DFT results

Formula & System & Theory & Remark & Reacting H···C separation at the transition state [Å] & Reacting Mo···O separation at the transition state [Å] & Reacting O···H separation at the transition state [Å] & Shortest of 5 reacting Mo–C distances in the TS geometry [Å] & d(Mo–C)_TS, longest of 5 reacting pairs [Å] \\
\hline
a-SiO$_{2}$ (4.1 OH/nm²) & reaction O-H* + Mo(MeCp)(CO)2(NO) → O-Mo(CO)2(NO)* + MeCpH (Mo(MeCp)(CO)2(NO) = dicarbonyl(methylcyclopentadienyl)(nitrosyl)molybdenum) at a full inhibitor layer of bis(dimethylamino)dimethylsilane (bound by SiMe2(NMe2)2 + H* → SiC4H12N* + C2H7N; 2.1 per nm²), less one molecule per cell,, lateral cell area: 1.45 nm² & r²SCAN+rVV10 & an unconfirmed saddle; one patch of a glass that a learned potential made; the reference layer relaxed to a lower form; the slab has a lower form & 2.07 & 2.54 & 0.98 & 2.40 & 3.30 \\